Ta5VC6 [P-3m1, No. 164] by HSEsol => DOS within ~0.4 eV of EF 0.284 states/eV per atom
Ag7Sn [Fm-3m, No. 225] by GAM => calculated energy gap 0.00 eV
K2PbI4 [C2/m, No. 12] by hybrid DFT (HSE06) => heat of formation -1.30 eV per atom
WV3C4 [Pmm2] by DFT-LDA => average volume per atom 9.2 A^3/atom
Ni4CdSb [C2/m] by DFT (PBEsol) => frequency of the lowest Γ-point optical mode (negative values denote imaginary frequencies) -63.97 1/cm
Al4C2SSe [I-4, No. 82], +1.8% shear strain between [100] and [001] by DFT (PBEsol) (remark: without LO-TO splitting) => ω_max(Γ) 755 1/cm
RhPt2Al4 [R-3m, No. 166] by DFT (r2SCAN) => heat of formation -1.12 eV per atom
CaLaPdZn2 [Imm2, No. 44] by HSEsol => θD from elastic constants 221.4 K
In2AlGaSe6 [P1], at 6 GPa by DFT (r2SCAN) => largest Al–ligand distance in the first coordination shell 2.407 Å, volume change -13.44 %
cubic boron arsenide [F-43m, No. 216], +2% biaxial strain in the (110) plane, other dimensions held by PET-OMat-S (machine-learned potential) => frequency of the lowest Γ-point optical mode (negative values denote imaginary frequencies) 652.9 1/cm
MgHgSiGeAs4 [I-4, No. 82] by r2SCAN+D3(BJ) => heat of formation -0.20 eV per atom
Nb2PtAl3 [Cmmm, No. 65], -1% biaxial strain in the (001) plane by DFT (r2SCAN) => largest Pt–ligand distance in the first coordination shell 2.964 Å, lattice strain Δd/d0 of the (001) planes 0.947 %
ZnHgSSe [Cc, No. 9] by DFT-LDA => heat of formation -0.50 eV per atom
La2Sc [Cmcm] by hybrid DFT (HSE06) => average volume per atom 34.0 A^3/atom
InGa4P2Sb3 [R3m, No. 160] by r2SCAN+SOC => DOS within ~0.2 eV of EF 0.018 states/eV per atom
HgZn3S2Se2 [Pm, No. 6], +3% uniaxial strain along [100] by DFT-LDA => calculated energy gap 0.58 eV
Co2AsPO8 [P-1, No. 2] by DFT-LDA => average volume per atom 9.6 A^3/atom
ZnFeSb [P4/nmm, No. 129] by HISS (remark: doubtful: a missing or small moment may come from starting with too little spin, or none) => DOS within ~0.2 eV of EF 0.297 states/eV per atom
CaLa2Zn3 [P4/mmm, No. 123] by HISS => DOS within ~0.2 eV of EF 0.638 states/eV per atom
W8NbMo [P-1, No. 2], -1.5% biaxial strain in the (001) plane by DFT (r2SCAN) => largest Nb–ligand distance in the first coordination shell 2.777 Å, lattice strain Δd/d0 of the (001) planes 1.309 %
Y3GaAlN5 [R3m, No. 160], on the lattice of In3GaAlN5 by PET-OMat-S (machine-learned potential) (remark: without LO-TO splitting) => ω_max(Γ) 806 1/cm
PbCdSn2TeSe3 [Pmmm] by DFT (PBEsol) => DOS within ~0.4 eV of EF 0.114 states/eV per atom, G_VRH 25.92 GPa, Young's modulus (Voigt–Reuss–Hill average) 67.30 GPa, highest Gamma-point phonon wavenumber of the calculated cell 135.3 1/cm, mixing enthalpy with respect to Pmmm PbCdSn2Se4 and Pmmm PbCdSn2Te4 11.20 meV/atom, Poisson's ratio νH in the Hill approximation 0.298
InZn2 [I4/mmm, No. 139] by hybrid DFT (HSE06) => DOS within ~0.2 eV of EF 0.266 states/eV per atom
CB4Cl6O [R3m, No. 160], at 4.5 GPa by r2SCAN+D3(BJ) (remark: without LO-TO splitting) => ω_max(Γ) 2225 1/cm